Simulation summary

When the (0001) surface of EuAl2Ge2 [P-3m1] (ending in half a plane of Eu over Ge) is calculated with r2SCAN meta-GGA, the directionally averaged tensile surface stress is 0.5 N/m.